Calculated properties

DD-PBE0 on HSE06 geometries gives Mn on Ti's site in anatase TiO2 (space group I41/amd) (charge -1, spin 2, about D2d symmetry, nucleus: Ti with 6 O at 1.92 to 2.02 Å, 3.02 Å from the atom with the most spin, mean of 4 alike) (remark: not checked against measurements) a C$_{Q}$(⁴⁷Ti) of -3.29 MHz.